{"compound": "atomic F adsorbed on chlorinated monoclinic HfO2(-111), with 2.3 terminal Cl and 6.9 bridging Cl per nm²", "system": "coverage 0.76 per nm²", "method": "rev-vdW-DF2//r2SCAN+rVV10", "remark": "not checked against measurements", "adsorption energy (negative if bound) [eV]": -3.43, "adsorption energy (against half a free F2 molecule) [eV]": -2.25}
{"compound": "Y(EtCp)3 adsorbed on hydroxylated α-Al2O3(0001), with 15.3 bridging OH per nm²", "system": "coverage 0.73 per nm², intact", "method": "ωB97M-V//r2SCAN+rVV10", "remark": "not checked against measurements", "adsorption energy (negative if bound) [eV]": -1.23}
{"compound": "RuCp2 adsorbed on α-cristobalite SiO2(101) with 4.9 F per nm²", "system": "coverage 0.61 per nm², intact", "method": "r2SCAN+rVV10", "remark": "not checked against measurements", "adsorption energy (negative if bound) [eV]": -0.47}
{"compound": "SiH4 adsorbed on the bare (111) surface of Si in a (2×2) adatom plus rest-atom reconstruction", "system": "coverage 0.65 per nm², intact", "method": "ωB97M-V//r2SCAN+rVV10", "remark": "the same calculation in r2SCAN+rVV10 missed its lab check", "adsorption energy (negative if bound) [eV]": -0.33}
{"compound": "Al(hfac)(CH3)2 adsorbed on Ru(0001)", "system": "hfac: hexafluoroacetylacetonate", "method": "r2SCAN+rVV10//rev-vdW-DF2", "remark": "the same calculation in rev-vdW-DF2 missed its lab check; some starts fell apart, so it may be short-lived", "adsorption energy (negative if bound) [eV]": -3.51, "formation energy (against Al(s), CH4(g), H2O(g), HF(g) and H2(g)) [eV]": 6.46}